Simulation summary

KHS (Cmcm), P substituting for S, 1 in 8 by PBEsol+SOC => computed maximum gap around the Fermi energy 1.887 eV, computed HOMO-LUMO energy gap ΔEHL 0.230 eV